{"compound": "trigonal MoSn2S2Se4", "space_group": "P3m1, #156", "system": "under 6 GPa", "method": "OFR2", "DOS within ~0.2 eV of E_F [states/eV per atom]": 0.167}